[PBE0-D3(BJ)//ωB97X-D3(BJ)] SiCl(CH3)3 + SiH3 → Si(CH3)3 + SiH3Cl (abstraction, gas phase) (remark: the same calculation in ωB97M-V missed its lab check on activation energies): doublet TS enthalpy relative to isolated reactants (T = 298 K) = 77.4 kJ mol⁻¹
[ωB97M-V//ωB97X-D3(BJ)] the gas-phase dissociation NbF5(CO)⁺ (rearranged) → NbF5⁺ + CO (remark: not checked against measurements): ΔE_diss(0 K) = 1.68 eV
[r²SCAN+rVV10] antipolar orthorhombic (Pbca) HfO2 with Lu on 3.12% of the cation sites and Ta on 3.12% of the cation sites, stress-free, one quasi-random Hf30LuTaO64 cell: unit-cell volume per cation site = 32.91 Å^3
[rev-vdW-DF2//r²SCAN+rVV10] H-covered In0.5Ga0.5P(001)-2×2, reaction Zn(CH3)2(g) + H* → ZnCH3* + CH4(g) (exchange with a surface group; the molecule's C atom bonds to the surface group's H atom, and the rest of the molecule stays on the surface) at a surface P atom, one H on each dimer, 1.28 nm² cell (remark: not checked against measurements; one random arrangement of the alloy): energy of adsorption before reaction, with negative values for bound states = -0.45 eV, reaction energy from separated reactants to separated products = -1.11 eV, reaction energy from separated reactants to adsorbed products, before desorption = -1.17 eV, desorption energy of the gaseous product = 0.06 eV
[r²SCAN] non-crystalline In-Ga oxide of metal composition In:Ga = 1:1, O atom (bonded to 2 In and 1 Ga; 3.71 Å from the defect) at interstitial H (charge -1; as a hydroxyl; nearest metals Ga at 2.4 Å, Ga at 2.5 Å, Ga at 2.5 Å, Ga at 2.8 Å and In at 2.9 Å) (remark: not checked against measurements; a learned potential made the glass; it may ionize in a larger cell; metals trap two of the electrons, and in HSE06 such forms are almost never as stable as charge +1; includes a lasting rearrangement of the glass; without the cell's charged background, about 0.2 eV higher per unit of positive charge; with the core hole its sign may differ): ΔE_B(O 1s, initial state) with respect to the pristine-film O average = -0.27 eV, initial-state O 1s core-level shift (CLS) from the same atom's binding energy in the pristine structure = 0.14 eV
[PBEsol on r²SCAN geometries] silicon (Fd-3m), recoil event initiated on the silicon sublattice, 4-fold coordinated by Si, 144 atoms in the cell, 0 K, knock-on direction ≈3° from [-3-1-1] and 57° from an outward bond vector, Si atom 4.5 Å ahead and 0.2 Å off that line, one run with recoil energy 22.6 eV (remark: not checked against measurements): trajectory maximum of E_pot − E_pot(perfect crystal) = 15.58 eV
[optB88-vdW//rev-vdW-DF2] CH3C(CH3)NC(CH3)(O)O(ads) on Cu(111) (remark: the same calculation in rev-vdW-DF2 missed its lab check): formation energy w.r.t. CH4(g) + NH3(g) + H2O(g) + H2(g) = 5.26 eV
[HSE06 on r²SCAN+rVV10 geometries] unsupported (11-20) nanosheet of 5 cation layers taken from the wurtzite polymorph of AlN (P6_3mc), before adsorption (remark: not checked against measurements; the k-mesh can miss a band edge): E_ea relative to the bulk conduction-band edge (mean of both sides) = 1.17 eV
[RPBE molecular dynamics] amorphous SiO2 with 1.4 free OH groups per nm², one impact of a neutral 15 eV Ar atom, incident along the normal, aimed at a point 0.1 Å from the middle of the widest gap between the top atoms, on a line that passes 0.78 Å from O 3.4 Å below the top and 1.48 Å from Si 3.7 Å below the top, slab at 0 K (remark: not checked against measurements; one trajectory, not a mean; a learned potential made the glass): maximum Ar penetration depth (measured from the highest target atom, negative above it) = 2.62 Å, greatest recoil energy of any of the slab's atoms = 4.39 eV
[r²SCAN+rVV10] amorphous SiO2 containing one OH for every six silicon atoms (simulated as Si36O75H6), one Xe atom, diffusion bottleneck in a single cell, its center 1.1 Å from the closest atom of the guest-free glass, closest contact d(Xe–H) = 2.69 Å (remark: the glass is a bond-switching model): hop length d over the migration barrier = 5.7 Å, largest net atomic displacement in the glass network on barrier crossing = 1.0 Å, energy barrier for that single jump from its higher-energy side at coarser settings = 0.26 eV, E_TS − E(deeper site) for that single hop at coarser settings = 0.91 eV
[r²SCAN with HSE06 band edges] Zn2SnO4 (P4122), Pb on Sn's site, in the growth that favours it most, with chemical potentials relative to the elements of -1.48 eV for Pb and -3.41 eV for Sn (remark: not checked against measurements): E_f(q = 0, E_F = E_VBM) = 0.90 eV, E_f(q = -2, E_F = E_VBM) = 8.06 eV, formation energy with the Fermi level at midgap = 0.90 eV
[rev-vdW-DF2] the reaction CH3CHC(O)CCHC* → CH2CHC(O)CCHC* + H* on Mo(110) (remark: not checked against measurements): ΔE_r (each adsorbed species calculated separately) = -0.57 eV